non-polar orthorhombic HfO2 (space group Pbcn) doped with 6.25 cat.% Sc and charge-balanced by oxygen vacancies on 1.56% of oxygen sites, clamped to the polar phase's (001) plane at -2% biaxial strain, in its own lowest orientation, one quasi-random Hf30Sc2O63 cell by r2SCAN+rVV10 → mean qB(Sc) 2.12 e, mean qB(Hf) 2.73 e, mean qB(O) -1.37 e
ScAl in Pm-3m, cubic, Re diffusion via vacancies, on Al's site, paired with a vacancy of Al by optB86b-vdW on r2SCAN geometries (remark: the same calculation in r2SCAN missed its lab check) → extrinsic diffusion activation energy (fixed vacancy concentration) 2.93 eV
4H-SiC, (Ga_Si–O_C) defect complex, 4H polytype, charge -1, on the C site with 4 Si at 1.89 Å and the Si site with 4 C at 1.89 to 1.90 Å by DFT-r2SCAN (remark: such values missed their lab check) → Si 2p binding-energy shift from the defect-free crystal in the initial-state approximation (average of 2 atoms 2.3 Å from the defect center) 0.16 eV, initial-state C 1s BE shift vs. pristine bulk (one atom, 2.3 Å from defect center) -0.68 eV, initial-state Si 2p BE shift vs. pristine bulk (one atom, 2.4 Å from defect center) -1.00 eV, C 1s binding-energy shift from the defect-free crystal in the initial-state approximation (average of 2 atoms 2.7 Å from the defect center) -0.77 eV, initial-state C 1s BE shift vs. pristine bulk (one atom, 3.0 Å from defect center) -0.43 eV, initial-state C 1s BE shift vs. pristine bulk (one atom, 3.1 Å from defect center) -0.46 eV
an O vacancy near the interface of amorphous SiO2 on β-Ga2O3(010), 3.1 Å into the amorphous SiO2 from interface 1, at a site bonded to 2 Si by TASK (remark: one site in one model; shallow levels aren't counted; a nearby site is lower; a lower state of another sort isn't counted) → stable charge with the Fermi level at the VBM of β-Ga2O3 2 e, stable charge with the Fermi level at the CBM of β-Ga2O3 0.00 e
nitrogen on the oxygen site near the interface of a-Al2O3 on a-InGaZnO4, 0.6 Å into the amorphous InGaZnO4 from interface 2, at a site bonded to 1 Al + 1 Ga + 1 In by DFT-r2SCAN (remark: one site in one model; not converged with the cell's size; the same calculation in HSE06 missed its lab check) → effective correlation energy U (negative for negative-U behavior), charge state 0 0.49 eV
1T-HfS2, Mn_i, with the pure elements as reservoirs by rev-vdW-DF2 with HSE06 band edges (remark: a lower state may be missing; not checked against measurements) → E_form (EF at midgap) -0.88 eV, most stable charge state with the Fermi level at midgap 2 e
the reaction CH3C(CH)(CH2)NH2* → CH3C(C)(CH2)NH2* + H* on Pt(111) by r2SCAN+rVV10//rev-vdW-DF2 (remark: not checked against measurements) → reaction energy with each species adsorbed separately -0.07 eV
(CH3)3CNH2 adsorbed on Ru(0001) precovered with 2.9 tmm per nm², 1.02 nm² cell, tmm: trimethylenemethane by rev-vdW-DF2 (remark: this method missed its lab check on clean surfaces) → surface binding energy of the adsorbate, Eb (negative if bound) -0.38 eV
amorphous mixed oxide of indium, gallium and zinc in the atomic proportions 1:3:6, O atom (neighbours Ga at 1.84 Å (which has 4 O), Ga at 1.88 Å (3 O), Zn at 1.97 Å (4 O); 3.0 Å from the defect) at an O vacancy holding one H (charge 0; as H on metal; the missing O was bonded to 1 Ga and 3 Zn; nearest metals Zn at 1.6 Å, Ga at 1.8 Å, Zn at 2.2 Å, Zn at 2.7 Å and Zn at 3.5 Å) by DFT-r2SCAN (remark: a learned potential made the glass; this form is never the stable one in HSE06) → spin-up minus spin-down s-electron count in the atomic PAW sphere 0.004 electrons, spin-up minus spin-down p occupancy of the atom's PAW sphere 0.037 electrons
single Ta adatom at an A step (with a square microfacet) of Hf(0001) by r2SCAN+rVV10 (remark: this method missed its lab check on barriers; functionals disagree on its spin; the slab's magnetism may be an artefact) → ledge diffusion barrier, hopping at the foot of the step 0.776 eV, step-edge crossing barrier for a downward hop, referenced to the adatom at the upper edge 2.057 eV, Ea for step descent by exchange (initial state at the upper step edge) 0.584 eV
amorphous In-Ga-Zn oxide (In:Ga:Zn = 4:1:1), Ga atom (neighbours O at 1.82, 1.85, 1.88 and 1.90 Å; nearest metal Zn at 2.90 Å; 2.59 Å from the defect) at interstitial H (charge +1; as a hydroxyl; nearest metals Ga at 2.6 Å, In at 2.6 Å, In at 2.8 Å, In at 3.0 Å and In at 3.3 Å) by HSE06 on r2SCAN geometries (remark: such values missed their lab check; a learned potential made the glass; the structure isn't a minimum in HSE06; includes a lasting rearrangement of the glass) → C_Q (e²qQ/h) of ⁷¹Ga 21.3 MHz, asymmetry parameter of the nuclear quadrupole interaction 0.40
HfSi2 in Cmcm, interstitial N next to a vacancy of Si, vacancy on the 4c Si site whose nearest neighbor is Si at 2.39 Å by DFT-r2SCAN (remark: not checked against measurements) → ΔEf relative to the most stable N site (Hf-rich limit set by E_f = 0 for a native defect) 0.00 eV, ΔEf relative to the most stable N site (Si-rich limit set by E_f = 0 for a native defect) 1.42 eV, formation energy relative to the most stable N site, at the midpoint of the chemical potential range 0.04 eV
gaseous AlMe2(SiH3), name: dimethyl(silyl)aluminium by G0W0@ωB97X-D3(BJ)//ωB97X-D3(BJ) (remark: not checked against measurements) → negative of the energy of occupied level 2 relative to vacuum, counted from the highest, degenerate levels grouped 10.4 eV, negative of the energy of occupied level 3 relative to vacuum, counted from the highest, degenerate levels grouped 12.2 eV, negative of the energy of occupied level 4 relative to vacuum, counted from the highest, degenerate levels grouped 13.2 eV, negative of the energy of occupied level 5 relative to vacuum, counted from the highest, degenerate levels grouped 13.9 eV, negative of the energy of occupied level 6 relative to vacuum, counted from the highest, degenerate levels grouped 14.1 eV, negative of the energy of occupied level 7 relative to vacuum, counted from the highest, degenerate levels grouped 17.5 eV
gas-phase reaction [InMe2(OAc)]2 → 2 InMe2(OAc) by a collision-limit estimate on CCSD(T)//PBE0-D3(BJ) (remark: not checked against measurements) → log10(k∞,max/s⁻¹) at 200 °C 9.7, log10(k∞,max/s⁻¹) at 300 °C 11.5, log10(k∞,max/s⁻¹) at 400 °C 12.7
the reaction SiH3CH3* → CH3* + SiH3* on Si-terminated hexagonal MoSi2(10-11) by harmonic transition-state theory on rev-vdW-DF2 (remark: this method missed its lab check on barriers) → log10 k_fwd (s⁻¹) at 200 °C -6.3, log10 k_fwd (s⁻¹) at 300 °C -3.3, log10 k_fwd (s⁻¹) at 400 °C -1.1, log₁₀(k_−1/s⁻¹), reverse step, per site with θ = 1 for each reacting adsorbate, T = 300 °C -8.3, log10 of the reaction probability per incident gas molecule at 300 °C -15.4
threefold-coordinated N with a dangling bond (bonded to two Si and one Ga) near Si3N4/Al0.25Ga0.75N interfaces on polar Al0.25Ga0.75N faces, 1.3 Å into the amorphous Si3N4 from interface 1, the metal face, (0001), of Al0.25Ga0.75N against Si3N4, Fermi level at the VBM of Al0.25Ga0.75N, against H2 molecules by DFT-HSE06 (remark: one site in one model; the carrier is trapped on other atoms nearby; not checked against measurements) → E^f (q = 0), H-passivated site as reference 2.21 eV
a shorted capacitor of tetragonal (P4mm) KNbO3 (001) between VN(001) electrodes, 17 cation planes thick, ending in KO, rock-salt VN strained to fit the film, started as one domain, polarity named as it started, planes counted from the interface that the polarization points away from by r2SCAN+rVV10 (remark: not checked against measurements; the film split into two opposed domains, so its polarization and field are only means) → DOS(EF) of cation plane 1 0.034 per eV per cation, DOS(EF) of cation plane 2 0.35 per eV per cation, DOS(EF) of cation plane 3 0.0048 per eV per cation, DOS(EF) of cation plane 4 0.52 per eV per cation, DOS(EF) of cation plane 5 0.0069 per eV per cation, DOS(EF) of cation plane 6 0.57 per eV per cation
In2O3 in Ia-3, cubic, bixbyite-type structure, in shear on (011) along [100], other stresses relaxed by DFT-PBEsol → τ_true(γ = 1.4%) 0.84 GPa, τ_true(γ = 3.5%) 2.11 GPa, τ_true(γ = 7%) 4.18 GPa, τ_true(γ = 10.5%) 6.20 GPa, τ_true(γ = 14%) 8.11 GPa, τ_true(γ = 17.5%) 9.86 GPa
Si2N2O in Cmc21, Mn on Si's site, charge -2, spin 5/2, about C1 symmetry, nucleus: Si with 1 O at 1.64 Å and 3 N at 1.64 to 1.75 Å, 3.21 Å from the atom with the most spin by PBEsol on HSE06 geometries (remark: the isotropic part lacks core polarization) → isotropic ²⁹Si hyperfine parameter A_iso -4.64 MHz, ²⁹Si anisotropic hyperfine parameter b (with A∥ = a + 2b) -0.41 MHz
β-Ga2O3 in C2/m, Be on Ga's site next to S on O's site, charge 0, spin 1/2, on the Ga site with 4 O at a mean 1.84 Å and the O site with 3 Ga at a mean 1.91 Å, about Cs symmetry, nucleus: Ga with 4 O at 1.83 to 1.87 Å, 3.25 Å from the atom with the most spin, mean of 2 alike by DFT-HSE06 (remark: this charge is never the stable one; the isotropic part lacks core polarization) → A_iso(⁶⁹Ga) -12.3 MHz, dipolar hyperfine coupling T(⁶⁹Ga) (A∥ = A_iso + 2T) 0.31 MHz
clean monoclinic ZrO2(-111), ordered monolayer of the carboxylic acid C12H25NO2 (R-COOH → RCOO* + H*, R = 11-aminoundecyl, H* on a surface anion) by r2SCAN+rVV10 on rev-vdW-DF2 geometries (remark: this kind of calculation missed its lab check) → more stable of the coverages 2.25 and 4.51 by energy per molecule 2.25 molecules/nm²
SiBr2I2(ads) → SiBr2I(ads) + I(ads) on C54-TiSi2(131) (Si/Ti termination, a < b < c) by harmonic transition-state theory on r2SCAN+rVV10//rev-vdW-DF2 (remark: the same calculation in rev-vdW-DF2 missed its lab check on barriers; it probably has a faster way to split; a reactant or product has no intact minimum; further bonds break past the saddle) → log₁₀(k_−1/s⁻¹), reverse step, per site with θ = 1 for each reacting adsorbate, T = 300 °C -0.2
monoclinic HfO2, Mo_i by DFT-HSE06 → d_min(Mo–O), q = -1 2.12 Å, d_min(Mo–O), q = -2 2.16 Å
antiferrodistortive SrTiO3, Pt_Ti, charge +1, spin 1/2, about C1 symmetry, nucleus: O with 2 Ti at 1.88 to 2.04 Å and 2 Sr at 2.66 to 2.68 Å, 4.24 Å from the atom with the most spin by r2SCAN on HSE06 geometries (remark: some of the distortion may be the host's own; in a test radical the isotropic part was over 25% off the all-electron value) → isotropic ¹⁷O HFCC -3.59 MHz, anisotropic part b of the ¹⁷O hyperfine interaction (A∥ = a_iso + 2b) -3.98 MHz